Computed values

crystal & symmetry & case & functional & remark & heat of formation [eV atom⁻¹] \\
\hline
rhombohedral ScIn$_{3}$O$_{6}$ & R32, rhombohedral & R32 order with 50% unlike pairs & TPSS & doubtful: it includes the strain energy of another functional's geometry & -2.10 \\
tetragonal Sn$_{2}$STe & P4/mmm, tetragonal & - & PET-MAD-S 1.6 (machine-learned potential) & - & -0.27 \\